At the optB88-vdW//r2SCAN+rVV10 level, the reaction [C2H4S2]H* + HfCl4 → [C2H4S2]HfCl3* + HCl at a full inhibitor layer of 1,2-ethanedithiol (bound by ethanedithiol + OH* → C2H5S2* + H2O; 3.3 per nm²), less one molecule per cell, on OH-terminated amorphous HfO2 (6.7 OH nm⁻²) (1.19 nm² of surface per supercell) (remark: not checked against measurements; one patch of a glass that a learned potential made) shows a TS energy relative to separated reactants of -0.23 eV, an activation barrier from the adsorbed state of 1.10 eV, a final-state energy with products adsorbed, relative to reactants at infinite separation of -0.76 eV and a ΔE, separated reactants → separated products of -0.14 eV.